Calculations on a substitutional lithium impurity at the cadmium site in ordered CdGe$_{0.5}$Si$_{0.5}$As$_2$ (I$\bar{4}$, tetragonal) (on the 2c site with fractional coordinates (0, 0.5, 0.25)) with DD-RSH-CAM yield an acceptor ionization energy (1-/0) of 0.02 eV and a transition level ε(1-/0) measured down from the CBM of 1.08 eV.